[r²SCAN] Y₃Fe₂Co₄Si₆ (C2/m): stabilisation energy of spiral magnetic order with respect to the lowest-energy collinear order = 0.0 meV per magnetic atom, magnitude of the spin-spiral wave vector q = 0 ° per nm, departure from collinearity between the closest mutually rotated neighbouring moments in the spiral = 0.00 deg
[r²SCAN+U] Fe₂AlMoO₆ (R3): stabilisation energy of spiral magnetic order with respect to the lowest-energy collinear order = 3.4 meV per magnetic atom, magnitude of the spin-spiral wave vector q = 150 ° per nm, pitch length of the magnetic spiral = 24 Å, departure from collinearity between the closest mutually rotated neighbouring moments in the spiral = 77 deg
[r²SCAN+U] Mg₄CdZnNiO₇ (R3m): stabilisation energy of spiral magnetic order with respect to the lowest-energy collinear order = 0.9 meV per magnetic atom, magnitude of the spin-spiral wave vector q = 281 ° per nm, pitch length of the magnetic spiral = 13 Å, departure from collinearity between the closest mutually rotated neighbouring moments in the spiral = 85 deg
[r²SCAN] MnCo8 (I4/mmm): stabilisation energy of spiral magnetic order with respect to the lowest-energy collinear order = 0.0 meV per magnetic atom, proportion of the spin-twist energy penalty cancelled by competing interactions = 15 %, departure from collinearity between the closest mutually rotated neighbouring moments in the spiral = 0.00 deg, magnitude of the spin-spiral wave vector q = 0 ° per nm
[r²SCAN] Mn₆SiB₂ (P6̄): stabilisation energy of spiral magnetic order with respect to the lowest-energy collinear order = 0.0 meV per magnetic atom, magnitude of the spin-spiral wave vector q = 0 ° per nm, departure from collinearity between the closest mutually rotated neighbouring moments in the spiral = 0.00 deg, proportion of the spin-twist energy penalty cancelled by competing interactions = 20 %
[r²SCAN+U] Mn2SiO6 (Pnnm): stabilisation energy of spiral magnetic order with respect to the lowest-energy collinear order = 1.6 meV per magnetic atom, magnitude of the spin-spiral wave vector q = 314 ° per nm, pitch length of the magnetic spiral = 11 Å, departure from collinearity between the closest mutually rotated neighbouring moments in the spiral = 88 deg
[r²SCAN] Gd₂Zr₂O₇ (Fd3̄m): stabilisation energy of spiral magnetic order with respect to the lowest-energy collinear order = 0.0 meV per magnetic atom, departure from collinearity between the closest mutually rotated neighbouring moments in the spiral = 0.00 deg, magnitude of the spin-spiral wave vector q = 0 ° per nm
[r²SCAN+U+rVV10] Ba₈CaCdSc₂Ru₂Mo₂O₂₄ (Pmm2): stabilisation energy of spiral magnetic order with respect to the lowest-energy collinear order = 1.6 meV per magnetic atom, magnitude of the spin-spiral wave vector q = 161 ° per nm, pitch length of the magnetic spiral = 22 Å, departure from collinearity between the closest mutually rotated neighbouring moments in the spiral = 87 deg
[r²SCAN] MnFe4Al3 (I4/mmm): stabilisation energy of spiral magnetic order with respect to the lowest-energy collinear order = 0.0 meV per magnetic atom, magnitude of the spin-spiral wave vector q = 0 ° per nm, departure from collinearity between the closest mutually rotated neighbouring moments in the spiral = 0.00 deg, proportion of the spin-twist energy penalty cancelled by competing interactions = 55 %
[r²SCAN+U] LiMg₈Mn₂ScV₃O₁₅ (Cm): stabilisation energy of spiral magnetic order with respect to the lowest-energy collinear order = 2.2 meV per magnetic atom, departure from collinearity between the closest mutually rotated neighbouring moments in the spiral = 82 deg
[r²SCAN] Fe₂Ga₄Al (P4/mbm): stabilisation energy of spiral magnetic order with respect to the lowest-energy collinear order = 0.0 meV per magnetic atom, magnitude of the spin-spiral wave vector q = 0 ° per nm, departure from collinearity between the closest mutually rotated neighbouring moments in the spiral = 0.00 deg
[r²SCAN+U] CuTi₂O₅ (C2/c): stabilisation energy of spiral magnetic order with respect to the lowest-energy collinear order = 0.0 meV per magnetic atom, departure from collinearity between the closest mutually rotated neighbouring moments in the spiral = 0.00 deg, magnitude of the spin-spiral wave vector q = 0 ° per nm
[r²SCAN] Mn₂ZnAl (Fm3̄m): stabilisation energy of spiral magnetic order with respect to the lowest-energy collinear order = 0.0 meV per magnetic atom, magnitude of the spin-spiral wave vector q = 0 ° per nm, departure from collinearity between the closest mutually rotated neighbouring moments in the spiral = 0.00 deg, proportion of the spin-twist energy penalty cancelled by competing interactions = 60 %
[r²SCAN] TiMoFe4 (F-43m): stabilisation energy of spiral magnetic order with respect to the lowest-energy collinear order = 0.0 meV per magnetic atom, magnitude of the spin-spiral wave vector q = 0 ° per nm, departure from collinearity between the closest mutually rotated neighbouring moments in the spiral = 0.00 deg
[r²SCAN+U] FeSc₂AlO₆ (P31m): stabilisation energy of spiral magnetic order with respect to the lowest-energy collinear order = 0.0 meV per magnetic atom, magnitude of the spin-spiral wave vector q = 0 ° per nm, departure from collinearity between the closest mutually rotated neighbouring moments in the spiral = 0.00 deg
[r²SCAN] TiFeRu₂ (Fm3̄m): stabilisation energy of spiral magnetic order with respect to the lowest-energy collinear order = 0.0 meV per magnetic atom, magnitude of the spin-spiral wave vector q = 0 ° per nm, departure from collinearity between the closest mutually rotated neighbouring moments in the spiral = 0.00 deg, proportion of the spin-twist energy penalty cancelled by competing interactions = 45 %
[r²SCAN] MnGeO₄ (I4₁md): stabilisation energy of spiral magnetic order with respect to the lowest-energy collinear order = 2.6 meV per magnetic atom, pitch length of the magnetic spiral = 12 Å, departure from collinearity between the closest mutually rotated neighbouring moments in the spiral = 44 deg, magnitude of the spin-spiral wave vector q = 305 ° per nm
[r²SCAN] La₃Co₄Ge₄ (I4/mmm): stabilisation energy of spiral magnetic order with respect to the lowest-energy collinear order = 0.0 meV per magnetic atom, magnitude of the spin-spiral wave vector q = 0 ° per nm, departure from collinearity between the closest mutually rotated neighbouring moments in the spiral = 0.00 deg
[r²SCAN+U] Zn₂FeScO₅ (P6₃/mmc): stabilisation energy of spiral magnetic order with respect to the lowest-energy collinear order = 14.9 meV per magnetic atom, magnitude of the spin-spiral wave vector q = 735 ° per nm, pitch length of the magnetic spiral = 5 Å, departure from collinearity between the closest mutually rotated neighbouring moments in the spiral = 60 deg